Calculations on ScNiGa3 (Pnma) with r²SCAN, for the best-conducting or the mean polarisation (remark: above a zero of ε1 at 1.39 eV that is too damped to count) yield a first plasmon energy E_p (best-conducting or mean polarisation) of 14.83 eV.
With MPB, on r²SCAN with the gap of HSE06, we obtain for CaI2 (calcium iodide) (P-3m1) a minimum pitch between two waveguides at 1310 nm of 2232 nm.
Calculations on Ba3LaO4 (100) (C2/m) with r²SCAN+rVV10 yield a work function of 2.8 eV.
Calculations on MgNi4O6 (Cmcm) with r²SCAN yield an atomic volume of 9 A^3/atom.
With r²SCAN+rVV10, we obtain for Th2TlH4 (I4/mcm) a formation energy per atom of -0.5 eV atom⁻¹.
Calculations on scheelite potassium perrhenate with HSE yield an ε(0) of 6.
With AMSET (on r²SCAN's bands), we obtain for Mg5CdS6 (C2/m) an electron mobility in the photodiode of 68.4 cm²/Vs and a mobility μ_p of holes in the photodiode material of 27.2 cm²/Vs.
Calculations on Ga2Se5 (C2/m) with r²SCAN yield a net spin moment of 0.0 μ_B/atom.
Calculations on WAl (P4/nmm) with r²SCAN yield a D_calc of 11.41 g/cm3, a decomposition energy (negative if stable) of 27 meV per atom, a cohesive energy per atom of 5.90 eV atom⁻¹ and an electronic DOS g(E_F) of 0.40 per eV per atom.
With r²SCAN, we obtain for Tb3Co2Ge7 (Cmmm) a width of the hyperbolic energy window of 0.00 eV, a C* of 3, a CIELAB L* of 79, a CIELAB red–green component of -2, a b* value of 1 and a lowest plasma energy ħω_p over all polarisations of 2.36 eV.
With r²SCAN, we obtain for In5P3Te3 (Cm) a formation energy per atom of -0.4 eV atom⁻¹.
Calculations on Sr2AlGe3 (Pnma) with r²SCAN, with independent particles yield an imaginary part of the film's refractive index at 193 nm of 1.92 and a n (film, λ = 193 nm) of 1.03.
With r²SCAN+U, with HSE06's ε∞, we obtain for Ni2V4O9 (Cc) a highest Γ-point phonon frequency including LO–TO splitting of 749 cm⁻¹ and a maximum principal refractive index n_max of 2.61.
Calculations on Cs6SiS4 (P63mc) with r²SCAN+rVV10 yield a D_calc of 3.79 g/cm3, a decomposition energy (negative if stable) of 172 meV per atom, a cohesive energy per atom of 3.09 eV atom⁻¹ and an electronic DOS g(E_F) of 0.26 per eV per atom.
Calculations on BiMoO4 (Pnna) with vdW-DF3-opt2 yield a D_calc of 7.58 g/cm3, a decomposition energy (negative if stable) of 65 meV per atom and an electronic DOS g(E_F) of 0.32 per eV per atom.
Calculations on ordered Bi2Te1.5Se1.5 (0001) (R3m) with r²SCAN+rVV10 yield a surface formation energy of 0.2 J/m².
Calculations on RhCu2Ga7 (111) (P4/mnc) with r²SCAN yield a surface formation energy of 0.9 J/m².
With r²SCAN+U, we obtain for LaCr3(BO3)4 (R32) a bulk modulus B of 185 GPa.
With AMSET (on r²SCAN's bands), we obtain for InTeBr (P21/c) an electron mobility in the photodiode of 12.5 cm²/Vs and a mobility μ_p of holes in the photodiode material of 11.3 cm²/Vs.
Calculations on RbSr(CO3)F (P-6m2) with HSE yield a calculated bandgap of 6.0 eV.
Calculations on MgZr4N5 (I4/m) with isotropic Eliashberg theory in r²SCAN yield an isotropic Migdal–Eliashberg critical temperature of 2.7 K.
With r²SCAN, we obtain for Zr5Si2Sb2 (Cmce) a bulk modulus B of 119 GPa.
With r²SCAN, we obtain for Au2Al3 (P-3m1) a D_calc of 8.95 g/cm3, a decomposition energy (negative if stable) of 92 meV per atom, a cohesive energy per atom of 3.88 eV atom⁻¹ and an electronic DOS g(E_F) of 0.27 per eV per atom.
With r²SCAN+rVV10, we obtain for Sc2TaCo3 (Cmmm) a shear modulus μ of 83 GPa and an E of 209 GPa.